t-hafnium oxide, substitutional Br impurity at the O site (BrO) by HSE (remark: this charge state isn't settled) -> nearest-neighbour distance d_NN of Br (neighbour: Hf), charge -2 2.51 Å, Br off-site displacement, q = -2 0.46 Å